Mo1 Pd1 Ti1 Zr1 in P4mm | HSE06 hybrid DFT | density of electronic states g(E) within roughly 0.2 eV on either side of the Fermi level: 0.474 states/eV per atom | mean Fermi velocity ⟨v$_F$⟩: 4.998 10⁵ m/s